Fe2Co3 [R-3m] / r2SCAN / mean interband ε″ (800–2500 nm): 20
Ba1 Ir1 Sn1 [P21/c, no. 14] / r2SCAN / mean interband ε″ (800–2500 nm): 23
AuAlSe2 [P21/m] / r2SCAN+rVV10 / mean interband ε″ (800–2500 nm): 12
Mn1 Ni1 Si2 Y1 [I-4m2, no. 119] / r2SCAN / mean interband ε″ (800–2500 nm): 20